DFT results

* BaRhSn2Ge (space group I4mm): DFT (r2SCAN) average interband contribution to Im(ε) in the 800–2500 nm range 38
* Mg3Ga2Br8 (space group No. 12): r²SCAN+rVV10 E_above_hull 84 meV/atom, cohesion energy 3.09 eV per atom, crystal density 3.71 g/cm3
* Ti3Pd2Pt3 (space group Immm): DFT (r2SCAN) (remark: metallic, and in good metals electrons carry most of the heat) Pugh's ratio B/G 3.32, compressional wave velocity 4.71 km/s, shear sound velocity 2.18 km/s, mean sound speed 2.46 km/s, Debye temperature θ_D 294 K, minimum phonon thermal conductivity 0.82 W m-1 K-1
* MnPd5Sn (space group No. 123): DFT (r2SCAN) NN Pd–Sn separation 2.67 angstrom, NN Mn–Pd separation 2.76 angstrom, shortest Pd–Pd distance 2.76 angstrom
* C20H14F4I2N4O2 (space group P-1): r²SCAN+rVV10 conduction-band effective mass at 2° from the a axis 1.7 m_0, electron effective mass at 4° from the normal to the ac plane 3.6 m_0, electron effective mass at 7° from the normal to the ab plane 17 m_0
* Au8Zn2Si (space group No. 71): DFT (r2SCAN) density of states at the Fermi level with spin-orbit coupling 0.29 per eV per atom
* RbFe2Te3 (space group No. 63): r²SCAN+rVV10 net magnetic moment μ 0.00 Bohr magnetons per atom
* Ba2AuZn7 (space group No. 115): DFT (r2SCAN) volume per atom 22.1 Å³ per atom
* magnesium fluorosilicate (space group No. 225): DFT (r2SCAN) mean Bader charge on magnesium atoms 1.82 e, mean Bader charge on silicon atoms 3.44 e, mean Bader charge on fluorine atoms -0.88 e
* La2Pt3AlGe4 (space group P-4m2): DFT (r2SCAN) bare Drude plasma energy 4.48 eV, minimum unscreened plasma energy over polarizations 3.01 eV, position of the lowest plasmon resonance 14.63 eV, fraction of incident sunlight absorbed by an opaque specimen 46 %, T_vis of a 10 nm film 28 %, hyperbolic bandwidth 0.00 eV
* Rb2CeSe3 (space group No. 12): r²SCAN+rVV10 E_form -1.72 eV per atom
* Ti3PtC2 (space group No. 194): DFT (r2SCAN) average Bader volume of Ti 8.5 Å^3, average Bader volume of Pt 22.4 Å^3, average Bader volume of C 12.5 Å^3